Calculated properties

## 4H-SiC(000-1) with single-bilayer steps and hydrogen passivation everywhere but the reaction site, reaction C2H2(g) → C2H2* (addition to dangling bonds; one C atom bonds to each site) at an atom of a step's edge and a top atom bonded to it (bare Si and bare C), periodic surface cell, 2.62 nm²
r2SCAN+rVV10 results
TS distance between the C and Si atoms that become bonded: 2.24 Å
R(C-C) in the transition-state geometry, new bond: 2.72 Å
lower bound on ν‡ (imaginary mode, absolute value): 209 cm⁻¹